DFT results

trigonal Ga6P5As [P31m], sulfur on the phosphorus site (site 2 of 2), 1 of 15 replaced
functional: SevenNet-0 (machine-learned potential)
substitution energy: -0.3 eV

orthorhombic pentatantalum trisilicide [Fmmm], manganese on the silicon site (10-fold site), 1 of 12 replaced
functional: MACE-MPA-0 (machine-learned potential)
substitution energy: 1.7 eV

orthorhombic Pb2SSe [Pmmm], antimony on the selenium site (site 2 of 2), 1 of 6 replaced
functional: hybrid DFT (HSE06)
substitution energy: 2.1 eV

NbW2C3 [P-6m2], B substituting for C (next to 6 W), 1 in 12
functional: optB88-vdW
remark: doubtful: it includes the strain energy of another functional's geometry
substitution energy: 0.9 eV

trigonal Ga5IrZr3 [P31m], aluminum on the gallium site (12-fold site), 1 of 15 replaced
functional: DFT (r2SCAN)
substitution energy: -0.3 eV

chalcopyrite magnesium silicon arsenide, platinum on the silicon site, 1 of 16 replaced
functional: PET-OMat-S (machine-learned potential)
substitution energy: 1.3 eV

orthorhombic ZnCaO2 [Pnma], silver on the calcium site, 1 of 8 replaced
functional: AM05
remark: doubtful: it includes the strain energy of another functional's geometry
substitution energy: 6.9 eV

In5GaP6 [P1], Si substituting for P (site 2 of 3), 1 in 18
functional: DFT-PBEsol
substitution energy: 1.6 eV